First-principles data

| compound | functional | remark | thermodynamic threshold (T = 0 K) [eV] |
|---|---|---|---|
| gas-phase dissociative ionization e⁻ + AsMe2(OSiMe3) → AsMe2⁺ + OSiMe3 + 2 e⁻ | ωB97M-V//ωB97X-D3(BJ) | not checked against measurements | 11.50 |